Calculated properties

[HSE06@PBE] HfSiC2 (space group P3m1), P = 2 GPa: calculated direct band gap = 2.101 eV
[DFT (PBEsol)] HfRh3 (space group Pm-3m): electron-phonon interaction constant lambda = 0.379, 300 K electron mean free path = 7.701 nm
[DFT (PBEsol)] ordered Cd0.5Hg0.5S (space group Cm): bulk elastic modulus = 61 GPa
[MACE-MPA-0 (machine-learned potential)] zinc-blende aluminium phosphide (space group F-43m), -1% (001) biaxial strain: E_strain = 1.512 meV/atom, mean biaxial stress (tension positive) = -1.187 GPa